First-principles data

* freestanding (001)-oriented Hf0.5Zr0.5O2 thin film 6 cation layers thick, cut from the ferroelectric orthorhombic Pca2_1 phase, polar axis c, Hf and Zr in alternate planes, at -1.5% biaxial strain, bare, faces named by its polarization as cut: r2SCAN+rVV10 (remark: this method missed its lab check; the film left that phase as it relaxed, and what it became depends on the search) change from the bulk in the spacing between cation layers 1 and 2 (counted from the polarization's positive face) 4.7 %, change from the bulk in the spacing between cation layers 2 and 3 (counted from the polarization's positive face) 4.9 %, change from the bulk in the spacing between cation layers 3 and 4 (counted from the polarization's positive face) 4.2 %, change from the bulk in the spacing between cation layers 4 and 5 (counted from the polarization's positive face) 4.9 %, change from the bulk in the spacing between cation layers 5 and 6 (counted from the polarization's positive face) 4.7 %
* freestanding (111)-oriented ZrO2 thin film 5 cation layers thick, cut from the ferroelectric orthorhombic Pca2_1 phase, polar axis [001], 46 Å² surface cell with 1 × (N substituted for O on the P+ surface, H⁺ adsorbed on the P− surface): r2SCAN+rVV10 (remark: not checked against measurements) change from the bulk in the spacing between cation layers 1 and 2 (counted from the polarization's positive face) -1.1 %, change from the bulk in the spacing between cation layers 2 and 3 (counted from the polarization's positive face) 0.1 %, change from the bulk in the spacing between cation layers 3 and 4 (counted from the polarization's positive face) 0.2 %, change from the bulk in the spacing between cation layers 4 and 5 (counted from the polarization's positive face) -0.4 %
* freestanding (111)-oriented HfO2 thin film 8 cation layers thick, cut from the ferroelectric orthorhombic Pca2_1 phase, polar axis [001], adsorbed species: OH⁻ (positive face) and H⁺ (negative face), 1 each per 45 Å²: r2SCAN+rVV10 (remark: not checked against measurements) change from the bulk in the spacing between cation layers 1 and 2 (counted from the polarization's positive face) 0.4 %, change from the bulk in the spacing between cation layers 2 and 3 (counted from the polarization's positive face) -0.2 %, change from the bulk in the spacing between cation layers 3 and 4 (counted from the polarization's positive face) 0.0 %, change from the bulk in the spacing between cation layers 4 and 5 (counted from the polarization's positive face) 0.0 %, change from the bulk in the spacing between cation layers 5 and 6 (counted from the polarization's positive face) 0.0 %, change from the bulk in the spacing between cation layers 6 and 7 (counted from the polarization's positive face) 0.2 %
* isolated slab of 6 cation layers cleaved from bulk brookite TiO2 parallel to (001), 1 adsorbed H2O per face per 50 Å² surface unit cell, indices based on a 9.2 × 5.4 × 5.1 Å unit cell: r2SCAN+rVV10 (remark: not checked against measurements) change from the bulk in the spacing between cation layers 1 and 2 (counted from the surface, mean of both faces) -0.6 %, change from the bulk in the spacing between cation layers 2 and 3 (counted from the surface, mean of both faces) 0.8 %, change from the bulk in the spacing between cation layers 3 and 4 (counted from the surface, mean of both faces) -0.5 %
* free-standing GeO2(101) thin film (rutile, P42/mnm, 6 cation layers), (2×1) cell, 1 NH3(ads)/46 Å² on each side: r2SCAN+rVV10 (remark: not checked against measurements) change from the bulk in the spacing between cation layers 1 and 2 (counted from the surface, mean of both faces) -1.6 %, change from the bulk in the spacing between cation layers 2 and 3 (counted from the surface, mean of both faces) 0.6 %, change from the bulk in the spacing between cation layers 3 and 4 (counted from the surface, mean of both faces) -0.2 %